Q: What does r2SCAN+rVV10 give for the reaction O-H* + HfCp(NMe2)3 → O-Hf(C5H5)(NMe2)2* + HNMe2 (HfCp(NMe2)3 = (cyclopentadienyl)tris(dimethylamido)hafnium) at a full inhibitor layer of trimethoxy(propyl)silane (bound by Si(nPr)(OMe)3 + H* → SiC5H13O2* + CH4O; 2.5 per nm²) on amorphous HfO2 surface with an OH density of 6.7 nm⁻² (in-plane cell area 1.19 nm²) (remark: not checked against measurements; from a constrained structure, not a true saddle; one patch of a glass that a learned potential made)?
A: The energy of the transition state with respect to the separated reactants is 3.37 eV, the reaction barrier from the adsorbed state is 4.09 eV and the ΔE_TS, inhibited minus uninhibited surface, each at its best site is 5.10 eV.

Task: estimate the r2SCAN+rVV10 result for single Ag atom on free-standing monolayer 1H-WSe2 with a single W vacancy (adatom site after deposition from below).
Answer: atoms-in-molecules (AIM) charge on Ag 0.33 e, Hirshfeld moment on Ag 0.04 μ_B, N↑ − N↓ 1 μ_B, minimum Ag–Se distance 2.60 angstrom and minimum Ag–W distance 3.15 angstrom

Q: What does RPBE ΔSCF on r2SCAN+rVV10 geometries give for an N atom (bonded to 2 C and Si; one of 2 alike) of intact adsorbed SiMe2(NMe2)2 on (111) surface of iridium with 25% of its fcc hollows occupied by oxygen in a 2×2 superstructure (coverage 0.98 × 10¹⁴ cm⁻²) (remark: its lab check passed, but had no case like this)?
A: The N 1s core-electron binding energy (CEBE) from E_F on a scale anchored to one measured line is 398.28 eV.

Q: What does HSE06 on r2SCAN geometries give for an O atom (bonded to 3 In and 1 Zn; 3.78 Å from the defect) at interstitial H (charge +1; as a hydroxyl; nearest metals Zn at 2.4 Å, In at 2.6 Å, In at 2.7 Å, Ga at 2.9 Å and In at 3.4 Å) in low-density a-InGaZnO4 (ρ = 5.53 g/cm³) (remark: such values missed their lab check; a learned potential made the glass; includes a lasting rearrangement of the glass)?
A: The C_Q(¹⁷O) is 2.28 MHz.

Q: What does r2SCAN+rVV10 give for brookite TiO2 with 1 Al for Ti and 1 P for Ti in 16 formula units (energetically preferred among sampled configurations, mechanically free) (remark: this method missed its lab check; the rutile cell can't hold a distortion that may lower it; these methods wrongly put other TiO2 phases below rutile; the brookite cell's phonons weren't tested)?
A: The E − E_rutile is 4.5 meV per formula unit.

Task: estimate the RPBE on r2SCAN geometries result for Tl on Pd's site in amorphous Pd78Cu6Si16 (mean over sites) (remark: not checked against measurements; a learned potential made the glass).
Answer: E_sub (vs. bulk Tl and bulk Pd) 0.72 eV

Q: What does CCSD(T)//PBE0-D3(BJ) give for the gas-phase reaction CrO2(NMe2)2 → CrO2H(NMe2) + MeN=CH2 (remark: not checked against measurements)?
A: The one-step enthalpy of the transition state relative to the reactants at 298 K is 204.5 kJ mol⁻¹.

Q: What does HSE06 on r2SCAN geometries give for a Ga atom (bonded to 6 O; 3.71 Å from the defect) at an O vacancy (charge 0; the missing O was bonded to 1 In, 1 Ga and 2 Zn; nearest metals Zn at 1.6 Å, Zn at 1.7 Å, In at 2.1 Å, Ga at 2.9 Å and Ga at 3.7 Å) in amorphous phase of In-Ga-Zn-O with 1:1:2 cation stoichiometry (remark: such values missed their lab check; a learned potential made the glass; includes a lasting rearrangement of the glass; the sign means little, as η is near 1)?
A: The ⁷¹Ga NMR quadrupolar coupling parameter C_Q is -14.1 MHz.